Simulation summary

Compound & Symmetry & Case & Theory & Result \\
\hline
4Hb-TaS2 & P63/mmc & - & rVV10 & DOS near EF (about ±0.4 eV) 0.545 states/eV per atom \\
Zr3Se2 & No. 139 & - & rVV10 & elastic tensor component C33 52.65 GPa; elastic tensor component C44 32.56 GPa; VRH Poisson's ratio 0.219 \\
CuInTeS & No. 9 & - & BEEF-vdW & formation enthalpy -0.38 eV/atom \\
MgBi4O8 & P-1 & -1% biaxial strain in the (001) plane & PET-OMAD-S+D3(BJ) (machine-learned potential) & V/N 14.5 Å^3/atom \\